Simulation summary

formula	space group	case	functional	static dielectric constant
La1 O1 S1	Cmce, orthorhombic	under +1.2% shear between [100] and [001]	DFT-PBEsol	15.6
CsZnCoH6	P312	-	DFT-PBEsol	11.1